Task: estimate the LAK result for W2B (I4/mcm, No. 140) (r²SCAN geometry) (remark: the lattice has imaginary phonons at 295 K in one or more functionals).
Answer: areal ballistic conductance for transport normal to the (001) plane 0.916 ×10¹⁵ S/m², areal ballistic conductance for transport normal to the (100) plane 0.797 ×10¹⁵ S/m², areal ballistic conductance for transport normal to the (110) plane 0.852 ×10¹⁵ S/m², areal ballistic conductance for transport normal to the (101) plane 0.880 ×10¹⁵ S/m² and areal ballistic conductance for transport normal to the (111) plane 0.870 ×10¹⁵ S/m²

Task: estimate the LAK result for ZrGa2 (Cmmm, No. 65) (r²SCAN geometry, a < c < b setting).
Answer: areal ballistic conductance for transport normal to the (001) plane 0.316 ×10¹⁵ S/m², areal ballistic conductance for transport normal to the (100) plane 0.466 ×10¹⁵ S/m², areal ballistic conductance for transport normal to the (010) plane 0.415 ×10¹⁵ S/m², areal ballistic conductance for transport normal to the (110) plane 0.467 ×10¹⁵ S/m², areal ballistic conductance for transport normal to the (101) plane 0.422 ×10¹⁵ S/m² and areal ballistic conductance for transport normal to the (011) plane 0.329 ×10¹⁵ S/m²

Q: What does r2SCAN + spin-orbit coupling give for Zr5SiSb3 (P63/mcm, No. 193) (r²SCAN geometry)?
A: The areal ballistic conductance for transport normal to the (0001) plane is 0.315 ×10¹⁵ S/m², the areal ballistic conductance for transport normal to the (10-10) plane is 0.220 ×10¹⁵ S/m², the areal ballistic conductance for transport normal to the (11-20) plane is 0.220 ×10¹⁵ S/m² and the areal ballistic conductance for transport normal to the (10-11) plane is 0.281 ×10¹⁵ S/m².

Task: estimate the DFT-r2SCAN result for D023-ZrGa3 (r²SCAN geometry).
Answer: areal ballistic conductance for transport normal to the (001) plane 0.296 ×10¹⁵ S/m², areal ballistic conductance for transport normal to the (100) plane 0.456 ×10¹⁵ S/m², areal ballistic conductance for transport normal to the (110) plane 0.461 ×10¹⁵ S/m², areal ballistic conductance for transport normal to the (101) plane 0.453 ×10¹⁵ S/m² and areal ballistic conductance for transport normal to the (111) plane 0.458 ×10¹⁵ S/m²

Q: What does DFT-HSE06 give for TaNiP (Pnma, No. 62) (r2SCAN-optimized geometry with lattice parameters b < a < c)?
A: The areal ballistic conductance for transport normal to the (001) plane is 0.164 ×10¹⁵ S/m², the areal ballistic conductance for transport normal to the (100) plane is 0.154 ×10¹⁵ S/m², the areal ballistic conductance for transport normal to the (010) plane is 0.160 ×10¹⁵ S/m², the areal ballistic conductance for transport normal to the (110) plane is 0.162 ×10¹⁵ S/m², the areal ballistic conductance for transport normal to the (101) plane is 0.164 ×10¹⁵ S/m² and the areal ballistic conductance for transport normal to the (011) plane is 0.160 ×10¹⁵ S/m².

Task: estimate the RPBE result for Ni5Al3 (Cmmm) (with the a axis shorter than b) (remark: not checked against measurements).
Answer: areal ballistic conductance for transport normal to the (001) plane 0.637 ×10¹⁵ S/m², areal ballistic conductance for transport normal to the (100) plane 0.623 ×10¹⁵ S/m², areal ballistic conductance for transport normal to the (010) plane 0.458 ×10¹⁵ S/m², areal ballistic conductance for transport normal to the (110) plane 0.562 ×10¹⁵ S/m², areal ballistic conductance for transport normal to the (101) plane 0.622 ×10¹⁵ S/m² and areal ballistic conductance for transport normal to the (011) plane 0.611 ×10¹⁵ S/m²

Task: estimate the DFT-r2SCAN result for La3GaBr3 (Pm-3m) (r2SCAN structure) (remark: without dispersion, so weakly bound layers or chains may lie too far apart).
Answer: areal ballistic conductance for transport normal to the (001) plane 0.160 ×10¹⁵ S/m², areal ballistic conductance for transport normal to the (110) plane 0.158 ×10¹⁵ S/m² and areal ballistic conductance for transport normal to the (111) plane 0.158 ×10¹⁵ S/m²

Q: What does DFT-HSE06 give for W2NiB2 (Immm, No. 71) (r²SCAN geometry, a < b < c setting)?
A: The areal ballistic conductance for transport normal to the (001) plane is 0.390 ×10¹⁵ S/m², the areal ballistic conductance for transport normal to the (100) plane is 0.411 ×10¹⁵ S/m², the areal ballistic conductance for transport normal to the (010) plane is 0.370 ×10¹⁵ S/m², the areal ballistic conductance for transport normal to the (110) plane is 0.401 ×10¹⁵ S/m², the areal ballistic conductance for transport normal to the (101) plane is 0.404 ×10¹⁵ S/m² and the areal ballistic conductance for transport normal to the (011) plane is 0.374 ×10¹⁵ S/m².

Q: What does r2SCAN + spin-orbit coupling give for SrAu3In3 (Pmmn, No. 59) (r²SCAN geometry, a < b < c setting)?
A: The areal ballistic conductance for transport normal to the (111) plane is 0.426 ×10¹⁵ S/m².

Q: What does DFT-r2SCAN give for BaHg (Pm-3m, No. 221) (r²SCAN geometry)?
A: The areal ballistic conductance for transport normal to the (001) plane is 0.485 ×10¹⁵ S/m², the areal ballistic conductance for transport normal to the (110) plane is 0.522 ×10¹⁵ S/m² and the areal ballistic conductance for transport normal to the (111) plane is 0.547 ×10¹⁵ S/m².

Task: estimate the r2SCAN + spin-orbit coupling result for Y5Si3C (P63/mcm, No. 193) (r²SCAN geometry).
Answer: areal ballistic conductance for transport normal to the (0001) plane 0.384 ×10¹⁵ S/m², areal ballistic conductance for transport normal to the (10-10) plane 0.147 ×10¹⁵ S/m², areal ballistic conductance for transport normal to the (11-20) plane 0.147 ×10¹⁵ S/m² and areal ballistic conductance for transport normal to the (10-11) plane 0.309 ×10¹⁵ S/m²

Q: What does LAK give for MgOs3B4 (Cmcm, No. 63) (r²SCAN geometry, a < c < b setting)?
A: The areal ballistic conductance for transport normal to the (001) plane is 0.575 ×10¹⁵ S/m², the areal ballistic conductance for transport normal to the (100) plane is 0.434 ×10¹⁵ S/m², the areal ballistic conductance for transport normal to the (010) plane is 0.188 ×10¹⁵ S/m², the areal ballistic conductance for transport normal to the (110) plane is 0.422 ×10¹⁵ S/m², the areal ballistic conductance for transport normal to the (101) plane is 0.451 ×10¹⁵ S/m² and the areal ballistic conductance for transport normal to the (011) plane is 0.477 ×10¹⁵ S/m².